DFT results

| crystal | case | theory | number of vacant Hf sites left | number of vacant O sites left | number of atoms left out of place (interstitial, shifted or on another element's site) | number of atoms that took a like atom's site | final distance of the struck atom from its site [Å] |
|---|---|---|---|---|---|---|---|
| HfO2 | recoiling O atom, baddeleyite-type P2_1/c (a < b < c, β = 99°), 4-fold coordinated by Hf, 192 atoms, T = 0 K, PKA direction ~3° from a bond line, directed away from the bonded atom, 43° from the direction toward a bonded neighbour, 129° from c, passing 0.9 Å from the O atom 3.7 Å ahead, one run at E_PKA = 35.7 eV | r²SCAN molecular dynamics | 0.00 | 1 | 1 | 0.00 | 4.5 |